DFT results

- chalcopyrite MgSnP2: TASK theoretical band gap 2.4 eV
- Ge2 Pt5 in C2/c: r²SCAN theoretical band gap 0.0 eV
- B6 Ga2 Ni21 in Fm-3m: r²SCAN theoretical band gap 0.0 eV
- Mg2GaPN4 in Pc: HSE theoretical band gap 4.9 eV
- Sc2 Sn1 Te4 in C2/m: HSE theoretical band gap 0.4 eV
- La2GdO3 in P-3m1: r²SCAN theoretical band gap 0.0 eV
- Ga2 Te3 in Cc: DD-RSH-CAM with spin-orbit coupling theoretical band gap 1.3 eV; vs experiment: Ga2 Te3 (F-43m): band gap 1.1 eV (298 K)
- Ba3 Ni1 O4 in R-3c: HSE theoretical band gap 3.5 eV